rev-vdW-DF2//r2SCAN+rVV10 predicts that the reaction 1/2 I2(g) → I(surface) on initially bare W(110), after adsorbing 7.1 I per nm² (0.85 nm² cell) (remark: r2SCAN+rVV10 missed its lab check) has a mean reaction energy (from zero up to this coverage) of -2.10 eV and a mean reaction energy (from 4.7 per nm² up to this coverage) of -1.35 eV.

r2SCAN+rVV10 predicts that the reaction 1/2 I2(g) → I(surface) on bare Ir(100) following iodine adsorption, 0.9 × 10¹⁴ cm⁻² I added (1.18 nm² cell) (remark: this method missed its lab check) has a mean reaction energy (from zero up to this coverage) of -2.79 eV.

r2SCAN+rVV10 gives the reaction N(surface) + 3/2 Br2(g) → 3 Br(surface) + 1/2 N2(g) on formerly bare GaN(10-10) after exchanging 4.1 N per nm² for Br at 3 Br per N (0.99 nm² cell) (remark: not checked against measurements; a rebuilt layer, which a real surface needn't reach) a mean reaction energy (from zero up to this coverage) of -4.17 eV.

r2SCAN+rVV10 gives the reaction OH(surface) + 1/2 Br2(g) → Br(surface) + 1/2 O2(g) + 1/2 H2(g) on hydroxylated bixbyite Y$_{2}$O$_{3}$(111) (3.1 bridging OH nm⁻²) after exchange of 3.1 OH nm⁻² for Br (1.94 nm² cell) (remark: not checked against measurements) a mean reaction energy (from zero up to this coverage) of 1.19 eV.